We ran r2SCAN+rVV10 on AlN(0001), with OH on three in four of the top Al atoms and H2O on the rest, after adsorbing 8.0 HF per nm² (1.00 nm² cell) (remark: a rebuilt layer, which a real surface needn't reach; from a provisional projection; the polar slab has an unscreened field; the starting surface has a lower form) and found that its mean ICOHP of the intact back bonds to Al before the modification (surface N bonded to 1 H of the added atoms) is -5.74 eV and its mean ICOHP of the intact back bonds to Al after the modification (surface N bonded to 1 H of the added atoms) is -5.57 eV.